Ir (Fm-3m, No. 225), off-center substitutional Cl on the Ir site, 108-site supercell
functional: r2SCAN
remark: not checked against measurements
stabilization energy relative to the Cl interstitial (bulk reservoir for any replaced atom): 3.86 eV

Nb (Im-3m, No. 229), interstitial N, 108-site supercell
functional: r2SCAN
remark: not checked against measurements
energy gain over off-centre nitrogen on a vacant niobium site, with any replaced atom transferred to the bulk: 2.58 eV